Relaxed structures from a DFT study of these cases:
- Sn on Ga's site with added H near the interface of amorphous SiO2 on β-Ga2O3(-201)
- Sn on Ga's site near the interface of amorphous SiO2 on β-Ga2O3(-201)

They can include metastable forms and reference structures, such as a clean host or a free molecule. Learned potentials proposed many of the starting structures, and made any amorphous part.

A periodic cell (Ga59HO156Si33Sn, charge +1, net moment 1 μB), relaxed in r2SCAN:
250
Lattice="10.5862 0 0 0.3246 10.5813 0 0 0 27.0751" pbc="T T T"
Ga 4.101 6.839 0.293
Ga 7.999 0.6 0.366
Ga 10.267 2.898 0.626
Ga 1.764 4.77 0.68
O 9.784 1.117 0.842
O 3.515 5.174 0.853
O 5.824 7.179 0.896
O 8.055 9.402 0.893
O 1.423 3.041 1.132
O 8.975 6.551 1.058
O 2.068 0.337 1.224
Ga 6.381 8.845 1.296
O 10.769 8.888 1.265
O 6.949 1.645 1.412
O 3.039 8.004 1.378
O 4.119 2.388 1.471
O 6.301 4.487 1.456
O 5.142 10.117 1.517
O 9.08 3.866 1.577
O 0.841 5.977 1.696
Ga 4.563 4.097 2.208
Ga 0.157 0.085 2.27
Ga 5.321 1.22 2.325
Ga 7.448 3.244 2.294
Ga 6.59 6.116 2.322
Ga 9.04 8.457 2.259
Ga 2.479 2.1 2.4
Ga 1.484 7.553 2.418
Ga 3.527 9.614 2.4
Ga 9.701 5.465 2.532
O 7.205 8.002 2.97
O 0.798 1.522 3.321
O 1.713 9.316 3.324
O 9.531 10.053 3.261
O 3.494 0.749 3.45
O 5.788 2.882 3.447
O 2.989 3.679 3.409
O 7.962 5.322 3.449
O 5.092 5.683 3.395
O 10.046 7.29 3.418
O 6.361 0.114 3.639
O 8.53 2.29 3.66
O 4.531 8.551 3.677
O 10.711 4.395 3.755
O 2.316 6.549 3.797
Ga 8.037 0.609 4.147
Ga 10.234 2.685 4.185
Ga 1.849 4.824 4.221
Ga 4.046 6.88 4.249
Ga 6.196 9.05 4.235
Ga 5.595 3.09 5.246
Ga 1.547 9.422 5.207
Ga 3.415 0.944 5.284
Ga 7.783 5.221 5.281
Ga 9.948 7.317 5.275
O 3.213 9.852 5.847
O 5.09 1.423 5.874
O 7.279 3.558 5.873
O 9.453 5.667 5.928
O 1.03 7.782 5.872
O 0.058 0.037 5.997
O 7.893 0.712 6.036
O 6.604 6.41 6.044
O 8.745 8.5 6.016
O 2.263 2.144 6.076
O 10.099 2.81 6.064
O 4.44 4.263 6.069
O 1.681 4.923 6.095
O 3.859 7.039 6.101
O 6.026 9.167 6.067
Ga 8.312 2.45 7.045
Ga 9.409 10.042 7.017
Ga 6.103 0.362 7.08
Ga 0.706 1.553 7.06
Ga 2.901 3.672 7.097
Ga 10.525 4.539 7.086
Ga 5.057 5.788 7.081
Ga 2.091 6.674 7.072
Ga 7.208 7.931 7.088
Ga 4.235 8.809 7.086
O 9.508 1.211 8.065
O 1.112 3.314 8.146
O 3.278 5.419 8.104
O 0.546 6.079 8.139
O 5.458 7.561 8.079
O 2.703 8.199 8.126
O 7.619 9.686 8.066
O 4.867 10.353 8.108
O 6.794 1.862 8.173
O 8.969 3.939 8.158
O 1.697 0.488 8.319
O 6.093 4.72 8.317
O 10.417 8.975 8.273
O 3.922 2.626 8.371
O 8.213 6.87 8.395
Ga 7.784 5.136 8.846
Ga 9.955 7.292 8.798
Ga 3.378 0.954 8.934
Ga 1.53 9.393 8.877
Ga 5.607 3.051 8.951
Ga 9.351 1.359 9.895
Ga 3.116 5.538 9.946
Ga 5.182 7.709 9.894
Ga 7.388 9.965 9.885
Ga 0.955 3.432 10.01
O 4.808 5.996 10.441
O 9.115 10.281 10.431
O 6.853 8.277 10.511
O 0.405 1.788 10.581
O 2.622 3.903 10.615
O 7.688 5.194 10.742
O 9.843 7.348 10.69
O 4.139 8.96 10.67
O 1.304 9.448 10.721
O 5.89 0.456 10.752
O 3.099 1.174 10.755
O 5.6 3.255 10.813
O 2.044 6.803 10.758
O 10.378 4.614 10.907
O 8.331 2.346 11.183
Sn 7.994 7.063 11.625
Ga 10.214 9.235 11.65
Ga 0.562 6.173 11.695
Ga 5.652 4.887 11.784
Ga 2.693 8.386 11.779
Ga 4.578 10.562 11.847
Ga 1.463 0.717 11.9
Ga 8.805 4.095 11.928
Ga 6.391 1.877 11.993
Ga 3.487 2.839 12.036
H 6.236 8.98 12.109
O 6.294 6.435 12.567
O 8.654 8.721 12.59
O 10.382 0.195 12.676
O 2.95 10.034 12.701
O 4.705 1.603 12.777
O 0.687 7.846 12.846
Ga 9.102 1.435 12.877
O 1.899 2.312 12.936
O 4.157 4.44 12.861
O 1.43 5.15 13.024
O 8.976 5.873 12.999
O 3.683 7.296 13.014
O 5.851 9.273 12.967
O 7.45 0.806 13.186
O 6.933 3.668 13.161
O 9.68 3.115 13.329
Ga 3.076 5.723 13.659
Ga 0.828 3.543 13.763
Ga 5.428 7.565 13.789
Ga 7.656 9.6 13.972
Si 8.433 6.428 14.52
O 7.309 7.593 14.512
Si 0.543 7.861 14.487
Si 6.965 3.77 14.828
O 0.854 9.356 14.963
O 1.662 6.83 15.058
O 9.764 7.185 15.079
O 7.87 5.081 15.22
O 4.732 7.305 15.423
O 7.596 2.431 15.489
O 5.482 3.951 15.498
O 0.723 4.19 15.469
O 9.262 0.364 15.668
O 3.138 5.139 15.674
Si 1.5 5.482 15.99
Si 0.49 10.411 16.136
O 1.157 1.108 16.335
Si 8.086 1.218 16.432
O 3.218 2.768 16.442
Si 4.173 4.064 16.427
Si 4.798 8.059 16.812
O 3.859 9.4 16.9
O 6.831 0.354 16.988
O 6.337 8.487 17.157
Si 2.108 1.992 17.337
O 0.944 5.953 17.399
O 0.518 9.504 17.459
O 8.904 1.738 17.712
O 4.481 4.559 17.94
O 4.203 7.127 18.01
Si 6.721 9.771 18.061
O 8.075 4.145 18.188
O 3.016 1.075 18.286
O 1.268 2.958 18.335
Si 3.783 10.123 18.366
O 9.125 6.429 18.703
Si 4.854 5.898 18.822
O 6.454 6.137 18.792
Si 10.743 6.272 18.789
Si 8.428 2.73 18.877
O 5.336 10.097 18.895
Si 0.977 9.196 18.983
Si 7.877 5.47 19.103
O 7.969 9.475 19.053
O 2.559 9.449 19.206
O 0.737 7.65 19.348
O 7.058 2.192 19.561
Si 0.599 3.441 19.747
O 0.516 5.053 19.763
O 10.522 10.101 19.846
O 9.69 2.83 19.877
O 4.296 5.879 20.336
Si 8.981 9.781 20.293
O 7.864 4.986 20.644
O 8.077 0.442 21.122
Si 6.928 1.56 21.06
O 1.402 3.045 21.067
O 5.47 0.906 21.28
O 9.096 8.54 21.327
O 3.305 10.309 21.737
Si 4.378 5.591 21.95
Si 7.284 4.357 22.029
O 7.325 2.739 22.085
Si 4.131 0.835 22.183
O 3.537 2.316 22.222
O 5.718 4.719 22.187
O 3.007 4.813 22.35
Si 2.323 3.349 22.358
O 0.884 8.799 22.545
Si 9.825 8.658 22.778
Si 2.159 9.792 22.83
O 4.508 6.89 22.916
O 8.264 4.929 23.169
O 1.177 0.595 23.317
O 9.278 10.016 23.495
O 9.323 7.353 23.599
O 4.573 0.507 23.702
O 1.443 3.115 23.727
O 3.064 9.199 24.027
Si 8.262 6.227 24.133
O 6.725 6.647 24.248
Si 0.907 1.738 24.401
Si 5.212 7.181 24.382
O 5.518 8.757 24.689
Si 4.404 9.897 24.656
O 9.914 1.616 24.756
Si 8.988 0.253 24.886
O 8.7 5.798 25.613
O 4.268 6.654 25.571
O 7.664 0.727 25.653
O 1.656 1.445 25.826
O 9.915 9.706 25.911
O 4.074 10.488 26.13
O 0.231 7.23 26.305
O 1.797 9.384 26.327
Si 2.25 0.18 26.663
O 10.71 4.637 26.706
Si 0.366 8.784 26.684
Si 9.782 6.044 26.759

A periodic cell (Ga59HO156Si33Sn), relaxed in r2SCAN:
250
Lattice="10.5862 0 0 0.3246 10.5813 0 0 0 27.0751" pbc="T T T"
Ga 4.099 6.839 0.293
Ga 7.996 0.596 0.362
Ga 10.262 2.895 0.626
Ga 1.763 4.763 0.677
O 9.782 1.113 0.829
O 3.514 5.167 0.834
O 5.824 7.178 0.887
O 8.049 9.397 0.878
O 1.423 3.032 1.115
O 8.975 6.557 1.052
O 2.065 0.329 1.215
Ga 6.377 8.843 1.306
O 10.77 8.886 1.253
O 6.938 1.645 1.391
O 6.294 4.481 1.439
O 3.032 8.002 1.365
O 4.112 2.38 1.458
O 9.066 3.873 1.55
O 5.133 10.112 1.506
O 0.831 5.982 1.668
Ga 4.559 4.088 2.199
Ga 9.037 8.449 2.247
Ga 0.155 0.077 2.265
Ga 5.314 1.213 2.321
Ga 7.441 3.241 2.284
Ga 6.584 6.108 2.312
Ga 2.475 2.094 2.393
Ga 1.478 7.548 2.415
Ga 3.526 9.607 2.404
Ga 9.693 5.464 2.529
O 7.205 7.995 2.959
O 9.525 10.047 3.24
O 0.793 1.519 3.304
O 1.71 9.311 3.313
O 3.49 0.742 3.441
O 5.781 2.875 3.433
O 2.983 3.675 3.39
O 7.954 5.314 3.432
O 5.082 5.676 3.375
O 10.047 7.285 3.404
O 6.364 0.096 3.612
O 8.533 2.277 3.624
O 10.718 4.378 3.714
O 4.541 8.534 3.656
O 2.32 6.532 3.77
Ga 8.034 0.602 4.138
Ga 10.227 2.679 4.176
Ga 1.845 4.816 4.217
Ga 4.045 6.87 4.248
Ga 6.2 9.039 4.238
Ga 5.582 3.087 5.238
Ga 1.536 9.418 5.204
Ga 3.406 0.934 5.282
Ga 7.766 5.226 5.273
Ga 9.932 7.319 5.268
O 5.086 1.412 5.848
O 7.274 3.552 5.836
O 1.023 7.769 5.842
O 3.21 9.835 5.822
O 9.453 5.652 5.88
O 0.04 0.035 5.967
O 7.883 0.715 6.012
O 10.087 2.811 6.043
O 4.424 4.264 6.046
O 6.577 6.42 6.004
O 8.72 8.508 5.972
O 2.249 2.141 6.051
O 1.664 4.917 6.077
O 3.84 7.034 6.088
O 6.012 9.163 6.058
Ga 0.689 1.551 7.045
Ga 8.295 2.454 7.031
Ga 9.387 10.039 7.004
Ga 6.09 0.358 7.078
Ga 2.883 3.671 7.085
Ga 10.504 4.543 7.081
Ga 5.043 5.791 7.076
Ga 2.072 6.671 7.067
Ga 7.192 7.929 7.083
Ga 4.218 8.799 7.093
O 9.498 1.209 8.032
O 7.616 9.691 8.042
O 6.775 1.869 8.136
O 1.097 3.31 8.124
O 8.949 3.943 8.133
O 3.255 5.411 8.084
O 0.528 6.082 8.117
O 5.437 7.546 8.067
O 2.675 8.2 8.106
O 4.844 10.354 8.076
O 10.403 8.961 8.239
O 1.685 0.474 8.282
O 3.913 2.619 8.339
O 6.098 4.709 8.276
O 8.233 6.834 8.302
Ga 9.936 7.289 8.809
Ga 3.361 0.952 8.912
Ga 5.596 3.054 8.931
Ga 7.773 5.141 8.861
Ga 1.504 9.39 8.873
Ga 9.346 1.364 9.865
Ga 3.094 5.522 9.935
Ga 5.218 7.655 9.92
Ga 7.395 9.921 9.895
Ga 0.942 3.423 9.997
O 6.928 8.197 10.349
O 4.799 5.932 10.386
O 9.12 10.282 10.401
O 0.414 1.766 10.54
O 2.616 3.876 10.588
O 5.859 0.425 10.682
O 3.096 1.138 10.724
O 7.661 5.226 10.742
O 2.029 6.786 10.748
O 9.821 7.342 10.686
O 4.151 8.901 10.67
O 1.283 9.429 10.71
O 5.596 3.242 10.788
O 10.37 4.617 10.863
O 8.341 2.392 11.091
Ga 0.527 6.177 11.68
Sn 7.953 7.127 11.684
Ga 10.181 9.238 11.665
Ga 5.667 4.882 11.782
Ga 2.679 8.365 11.78
Ga 4.606 10.484 11.787
Ga 1.46 0.699 11.872
Ga 6.365 1.844 11.92
Ga 8.789 4.113 11.889
Ga 3.483 2.81 12.01
O 6.184 6.539 12.446
O 8.625 8.755 12.607
O 10.378 0.207 12.66
O 4.688 1.569 12.732
O 2.937 10.023 12.668
Ga 9.083 1.445 12.81
O 4.151 4.418 12.835
O 0.677 7.841 12.844
O 1.892 2.299 12.909
O 1.411 5.14 12.998
O 8.976 5.854 12.972
O 3.655 7.29 13.029
O 7.429 0.868 13.075
O 6.927 3.745 13.141
O 9.672 3.118 13.281
O 5.589 9.435 13.305
Ga 3.067 5.702 13.615
Ga 0.814 3.53 13.729
Ga 5.434 7.59 13.804
H 5.173 9.957 14.012
Ga 7.744 9.689 14.213
Si 8.451 6.351 14.521
O 7.256 7.397 14.491
Si 0.534 7.847 14.484
Si 7.002 3.752 14.807
O 1.65 6.806 15.049
O 0.881 9.334 14.975
O 9.759 7.162 15.07
O 8.009 4.967 15.243
O 7.56 2.369 15.444
O 4.702 7.328 15.443
O 5.527 3.993 15.493
O 0.752 4.152 15.451
O 9.39 0.453 15.704
O 3.152 5.128 15.668
Si 1.512 5.455 15.97
Si 0.57 10.413 16.143
O 1.297 1.059 16.364
Si 8.11 1.196 16.409
Si 4.22 4.093 16.422
O 3.303 2.77 16.482
Si 4.818 8.078 16.821
O 3.906 9.443 16.922
O 6.873 0.38 17.085
O 6.363 8.489 17.163
Si 2.196 1.984 17.366
O 0.952 5.918 17.386
O 0.563 9.499 17.468
O 8.904 1.796 17.683
O 4.533 4.605 17.932
O 4.224 7.171 18.046
Si 6.759 9.754 18.086
O 8.054 4.179 18.207
O 1.313 2.939 18.343
O 3.103 1.098 18.354
Si 3.836 10.133 18.404
O 9.162 6.434 18.733
Si 4.883 5.933 18.832
O 6.481 6.192 18.844
Si 0.195 6.262 18.782
Si 8.43 2.754 18.86
O 5.381 10.061 18.945
Si 1.019 9.187 18.984
Si 7.897 5.498 19.129
O 8.006 9.422 19.074
O 2.594 9.462 19.223
O 0.796 7.634 19.337
O 7.076 2.207 19.575
Si 0.622 3.434 19.737
O 0.562 5.048 19.762
O 9.703 2.85 19.856
O 10.558 10.077 19.86
O 4.313 5.877 20.343
Si 9.015 9.764 20.297
O 7.889 5.003 20.669
O 8.108 0.436 21.112
Si 6.963 1.559 21.062
O 1.405 3.034 21.071
O 5.506 0.903 21.303
O 9.123 8.528 21.34
O 3.335 10.303 21.743
Si 7.305 4.353 22.039
Si 4.397 5.583 21.951
O 7.359 2.734 22.096
Si 4.157 0.835 22.187
O 3.555 2.313 22.209
O 5.735 4.707 22.196
Si 2.337 3.342 22.35
O 3.024 4.805 22.35
O 0.908 8.79 22.557
Si 9.848 8.65 22.788
Si 2.182 9.789 22.829
O 4.524 6.883 22.916
O 8.279 4.92 23.189
O 1.195 0.592 23.307
O 9.298 10.013 23.493
O 9.343 7.348 23.611
O 4.58 0.519 23.714
O 1.464 3.109 23.724
O 3.084 9.196 24.028
Si 8.276 6.224 24.142
O 6.74 6.65 24.244
Si 0.925 1.732 24.395
Si 5.226 7.183 24.38
O 9.933 1.612 24.749
O 5.538 8.761 24.676
Si 4.42 9.898 24.658
Si 9.001 0.252 24.884
O 7.676 0.73 25.643
O 8.703 5.799 25.625
O 4.279 6.664 25.568
O 1.678 1.437 25.815
O 9.921 9.702 25.907
O 4.086 10.475 26.134
O 0.237 7.228 26.293
O 1.801 9.38 26.311
Si 2.259 0.171 26.661
O 10.716 4.633 26.693
Si 0.373 8.78 26.677
Si 9.793 6.042 26.765

A periodic cell (Ga59HO156Si33Sn, charge +1, net moment 1 μB), relaxed in r2SCAN:
250
Lattice="10.5862 0 0 0.3246 10.5813 0 0 0 27.0751" pbc="T T T"
Ga 4.102 6.835 0.288
Ga 8 0.597 0.356
Ga 10.268 2.894 0.619
Ga 1.765 4.765 0.673
O 9.785 1.113 0.832
O 3.516 5.169 0.845
O 5.826 7.176 0.888
O 8.056 9.399 0.883
O 8.977 6.548 1.05
O 1.425 3.036 1.123
O 2.069 0.331 1.217
Ga 6.382 8.842 1.29
O 10.77 8.884 1.256
O 6.949 1.642 1.401
O 6.301 4.483 1.447
O 3.041 8.001 1.371
O 4.119 2.385 1.463
O 5.142 10.113 1.509
O 9.079 3.863 1.566
O 0.842 5.974 1.685
Ga 4.563 4.093 2.2
Ga 0.158 0.081 2.262
Ga 5.322 1.216 2.317
Ga 7.448 3.241 2.284
Ga 6.59 6.112 2.314
Ga 9.041 8.454 2.251
Ga 2.479 2.097 2.393
Ga 1.482 7.551 2.409
Ga 3.528 9.611 2.394
Ga 9.7 5.462 2.523
O 7.206 8 2.962
O 0.797 1.519 3.313
O 1.713 9.314 3.316
O 9.531 10.051 3.25
O 3.494 0.746 3.442
O 5.788 2.878 3.439
O 2.99 3.675 3.402
O 7.963 5.319 3.439
O 5.09 5.681 3.384
O 10.048 7.287 3.409
O 6.361 0.11 3.63
O 8.53 2.288 3.649
O 10.713 4.391 3.74
O 4.533 8.548 3.67
O 2.315 6.546 3.788
Ga 8.037 0.607 4.139
Ga 10.232 2.683 4.174
Ga 1.848 4.822 4.212
Ga 4.045 6.877 4.239
Ga 6.199 9.046 4.229
Ga 5.595 3.088 5.238
Ga 1.546 9.421 5.198
Ga 3.415 0.941 5.275
Ga 7.783 5.221 5.272
Ga 9.947 7.316 5.266
O 3.211 9.851 5.841
O 5.089 1.421 5.868
O 7.278 3.559 5.865
O 9.457 5.662 5.912
O 1.028 7.781 5.865
O 0.053 0.035 5.984
O 7.891 0.715 6.026
O 6.6 6.413 6.024
O 8.741 8.502 5.997
O 2.263 2.142 6.067
O 10.096 2.812 6.054
O 4.44 4.265 6.056
O 1.678 4.923 6.085
O 3.854 7.039 6.09
O 6.024 9.166 6.06
Ga 0.698 1.555 7.043
Ga 8.308 2.451 7.037
Ga 9.403 10.04 7.006
Ga 6.104 0.36 7.076
Ga 2.897 3.678 7.08
Ga 10.522 4.541 7.081
Ga 5.058 5.79 7.068
Ga 2.091 6.675 7.064
Ga 7.209 7.929 7.077
Ga 4.235 8.806 7.079
O 9.505 1.212 8.053
O 1.109 3.314 8.136
O 3.276 5.42 8.093
O 0.55 6.078 8.136
O 5.453 7.553 8.063
O 2.702 8.2 8.122
O 7.625 9.689 8.053
O 4.863 10.353 8.1
O 6.79 1.864 8.164
O 8.968 3.934 8.157
O 1.684 0.489 8.302
O 6.095 4.722 8.308
O 8.233 6.846 8.345
O 10.414 8.972 8.264
O 3.92 2.636 8.354
Ga 7.784 5.135 8.847
Ga 9.953 7.289 8.795
Ga 3.366 0.966 8.892
Ga 5.606 3.055 8.94
Ga 1.524 9.392 8.864
Ga 9.354 1.363 9.881
Ga 3.115 5.533 9.935
Ga 5.219 7.679 9.891
Ga 7.412 9.922 9.89
Ga 0.953 3.433 9.999
O 4.809 5.974 10.431
O 6.916 8.209 10.388
O 9.134 10.281 10.419
O 0.408 1.788 10.573
O 2.621 3.897 10.605
O 3.114 1.16 10.72
O 7.672 5.2 10.749
O 9.839 7.351 10.689
O 4.184 8.922 10.691
O 1.321 9.444 10.714
O 5.92 0.421 10.755
O 5.596 3.24 10.807
O 2.054 6.8 10.762
O 10.374 4.617 10.896
O 8.33 2.346 11.172
Sn 7.972 7.09 11.633
Ga 10.22 9.233 11.64
Ga 0.557 6.178 11.684
Ga 4.616 10.53 11.75
Ga 5.667 4.888 11.778
Ga 2.707 8.379 11.777
Ga 1.479 0.709 11.881
Ga 8.801 4.101 11.919
Ga 6.401 1.864 11.977
Ga 3.505 2.826 12.013
O 6.258 6.483 12.543
O 8.628 8.754 12.564
O 10.396 0.193 12.666
O 2.984 10.037 12.675
O 4.711 1.571 12.752
O 4.166 4.43 12.848
O 0.676 7.85 12.841
Ga 9.112 1.433 12.861
O 1.913 2.306 12.917
O 1.43 5.151 13.011
O 8.967 5.884 12.991
O 3.674 7.305 13.043
O 7.457 0.819 13.19
O 6.936 3.691 13.154
O 9.684 3.115 13.312
O 5.681 9.448 13.405
Ga 3.082 5.709 13.642
Ga 0.835 3.537 13.739
Ga 5.424 7.57 13.812
Ga 7.678 9.604 13.978
H 5.172 9.979 14.043
Si 8.438 6.433 14.514
O 7.317 7.599 14.485
Si 0.544 7.863 14.482
Si 6.971 3.78 14.822
O 0.869 9.358 14.953
O 1.654 6.827 15.054
O 9.763 7.196 15.077
O 7.874 5.091 15.221
O 0.72 4.179 15.448
O 7.6 2.441 15.484
O 5.486 3.955 15.489
O 4.763 7.231 15.455
O 9.286 0.386 15.654
O 3.131 5.129 15.655
Si 1.494 5.471 15.973
Si 0.504 10.415 16.125
O 1.184 1.1 16.326
Si 8.099 1.222 16.418
O 3.233 2.767 16.436
Si 4.177 4.072 16.416
Si 4.827 8.028 16.819
O 3.902 9.387 16.868
O 6.846 0.342 16.961
O 6.368 8.469 17.146
Si 2.129 1.986 17.331
O 0.939 5.932 17.386
O 0.521 9.504 17.446
O 8.905 1.734 17.707
O 4.482 4.57 17.928
O 4.218 7.141 18.041
Si 6.747 9.761 18.043
O 8.081 4.141 18.186
O 3.049 1.064 18.264
O 1.285 2.94 18.335
Si 3.81 10.11 18.339
O 9.133 6.422 18.709
Si 4.862 5.893 18.83
O 6.461 6.129 18.8
Si 10.752 6.262 18.78
Si 8.433 2.725 18.873
O 5.361 10.083 18.874
Si 0.993 9.188 18.964
O 7.998 9.475 19.033
Si 7.885 5.462 19.107
O 2.578 9.439 19.17
O 0.755 7.641 19.327
O 7.062 2.187 19.557
Si 0.609 3.431 19.742
O 0.53 5.044 19.755
O 10.547 10.092 19.84
O 9.699 2.824 19.869
O 4.301 5.859 20.341
Si 9.003 9.776 20.281
O 7.871 4.972 20.646
O 8.093 0.436 21.107
Si 6.937 1.547 21.053
O 1.407 3.036 21.064
O 5.481 0.886 21.273
O 9.109 8.534 21.313
O 3.311 10.293 21.727
Si 7.291 4.342 22.03
Si 4.385 5.577 21.955
O 7.331 2.724 22.083
Si 4.138 0.82 22.173
O 3.545 2.303 22.205
O 5.725 4.705 22.191
Si 2.331 3.335 22.353
O 3.015 4.798 22.355
O 0.891 8.787 22.54
Si 9.831 8.647 22.769
Si 2.166 9.78 22.823
O 4.514 6.88 22.913
O 8.271 4.913 23.17
O 1.186 0.583 23.309
O 9.28 10.004 23.485
O 9.327 7.341 23.584
O 4.575 0.497 23.694
O 1.452 3.101 23.721
O 3.072 9.187 24.02
Si 8.267 6.217 24.127
O 6.731 6.64 24.238
Si 0.911 1.725 24.393
Si 5.218 7.174 24.378
Si 4.409 9.889 24.65
O 9.918 1.605 24.741
O 5.525 8.75 24.684
Si 8.991 0.243 24.876
O 7.668 0.719 25.642
O 8.704 5.795 25.609
O 4.274 6.647 25.567
O 1.658 1.436 25.82
O 9.92 9.699 25.901
O 4.078 10.481 26.122
O 0.236 7.225 26.296
O 1.801 9.376 26.318
Si 2.253 0.172 26.657
O 10.713 4.632 26.697
Si 0.37 8.778 26.676
Si 9.787 6.039 26.754
